Simulation summary

W2C (space group P-31m), F trapped at a vacancy of C, the lowest of the inequivalent C sites, F next to 6 W and 1 C by r2SCAN → minimum F-W distance 2.24 Å, minimum F-C distance 2.78 Å, off-center displacement of F from the vacancy at the nearest ideal C site 1.85 Å